Computed values

At the r2SCAN meta-GGA level, a (1 0 1)-oriented surface of tetragonal Sr$_{3}$AlO$_{4}$F [#140] (remark: may be polar) shows a surface formation energy of 1.52 J/m^2.

According to the RPA on the bulk modulus (on r²SCAN's orbitals), orthorhombic Ca2AuN [Cmcm] has a random phase approximation (RPA) bulk modulus B of 65 GPa.

At the r2SCAN meta-GGA level, rhombohedral Fe$_{3}$NiSi [#166] shows a net magnetization of 1.59 μ_B/atom.

At the r2SCAN meta-GGA level, cubic Sc$_{11}$Ru$_{4}$ [#225] shows a bulk modulus B$_{0}$ of 97 GPa.

At the r²SCAN+rVV10 level, orthorhombic KLa$_{2}$CuSe$_{4}$ [#63] shows a V/N of 28.4 Å3/atom.

At the HSE06 hybrid DFT level, brenkite (Ca$_{2}$(CO$_{3}$)F$_{2}$) shows a computed energy gap of 7.39 eV.

According to r2SCAN meta-GGA, a (3 0 2)-oriented surface of tetragonal Ti$_{5}$Si$_{4}$ [#92] has a surface formation energy of 2.14 J/m^2.

At the r²SCAN+U level, triclinic SrV$_{8}$O$_{20}$ [#1] shows a bulk modulus B$_{0}$ of 67 GPa.